First-principles data

r2SCAN predicts that WV3O8 (Cmmm) (-1% biaxial strain in the (001) plane) has a magnetization M of 0.42 μ_B/atom.
optB88-vdW predicts that monoclinic NbMn2Te6 (niobium manganese telluride) (C2/m, monoclinic) (under biaxial strain of +1.6% in the (010) plane) has a magnetization M of 0.47 μ_B/atom.
PBEsol gives CrAu4 (I4/m) (spins parallel) a magnetization M of 0.73 μ_B/atom.
PBEsol predicts that tetragonal intermetallic Co2Ir (I4/mcm, tetragonal) has a magnetization M of 1.17 μ_B/atom.